DFT results

gaseous HfF4(C2H4), name: (ethylene)tetrafluorohafnium by ωB97X-D3(BJ) → distance from the Hf centre to the nearest ligand F atom 1.903 Å, maximum centre-to-ligand Hf–F distance 1.918 Å, distance from the hafnium centre to a ligand carbon atom 2.943 Å, smallest C2H4-Hf-F angle 75 degrees, largest C2H4-Hf-F angle 177 degrees, minimum F-Hf-F angle 101 °
gaseous HfF4(OMe2)⁺, doublet, in loosely held pieces, cation of: (dimethyl ether)tetrafluorohafnium by ωB97X-D3(BJ) → shortest Hf–F distance 1.888 Å, distance between Hf and O 4.334 Å